compound  method  distance to the nearest Zr atom at the step's foot [Å]  absolute Hirshfeld spin moment at the foot of the step [μB]
a single Ag adatom at a B step (with a triangular microfacet) of Zr(0001)  DFT (PBEsol)  2.91  0.00